* CaZrSeO6 (P312), +1.6% biaxial strain in the (11-20) plane, other dimensions held: r2SCAN strain energy Es 4.057 meV/atom, average in-plane stress (tensile positive) 3.509 GPa
* Cu2SnTe3 (#9), -3% strain applied along the [001] axis: r2SCAN lattice parameter a 7.477 angstrom, lattice parameter b 13.13 angstrom, length of lattice vector c 7.290 angstrom, density 6.132 g/cc, average nearest-neighbour interatomic distance 2.596 angstrom, shortest Te–neighbor distance in the first coordination shell 2.550 angstrom; vs observed: unstrained Cu2SnTe3 (cubic, F-43m): density = 6.23 g/cm³
* As5P3 (#1), 42% unlike-species pairs, P1 ordering: HSE06+D3(BJ) theoretical band gap Eg 0.3 eV
* SnB2VO6 (#148), -1.6% strain applied along the [0001] axis: PBEsol cell volume per atom 11 Å^3/atom